Calculated properties

According to r2SCAN, hydrogen at the oxygen position in monoclinic HfO$_{2}$ in P2$_{1}$/c (H relaxed away from the three-coordinate oxygen site, -1 charge state) has a H off-centering distance d$_{off}$ of 0.50 Å.
At the r2SCAN level, H on Sb's site in AlSb in F-43m (charge -2, H relaxed off the site, like an interstitial beside a vacancy) shows a H off-centering distance d$_{off}$ of 1.25 Å.